Computed values

At the r²SCAN level, an In atom (with a share of the trapped electrons; neighbours O at 2.16, 2.18, 2.18 and 2.25 Å; nearest metal In at 2.89 Å; 2.48 Å from the defect) at an O vacancy holding one H (charge -1; as H on metal; the missing O was bonded to 1 In and 2 Ga; nearest metals Ga at 1.7 Å, Ga at 1.8 Å, In at 2.5 Å, Ga at 3.4 Å and Zn at 3.4 Å) in amorphous phase of InGaZnO4 (270 K/ps quench) (remark: a learned potential made the glass; metals trap two of the electrons, and in HSE06 such forms are almost never as stable as charge +1; includes a lasting rearrangement of the glass) shows a number of s electrons gained within the atom's sphere on introducing the defect of 0.05.
At the r²SCAN level, a Ga atom (with a share of the trapped electrons; neighbours O at 1.83, 1.87 and 1.91 Å; nearest metal Ga at 2.64 Å; 1.58 Å from the defect) at an O vacancy (charge 0; the missing O was bonded to 1 In and 2 Ga; nearest metals Ga at 1.6 Å, Ga at 1.6 Å, In at 2.1 Å, Zn at 3.2 Å and In at 3.2 Å) in amorphous indium gallium zinc oxide with an atomic ratio of In:Ga:Zn = 2:1:1 (remark: a learned potential made the glass) shows a number of s electrons gained within the atom's sphere on introducing the defect of 0.06.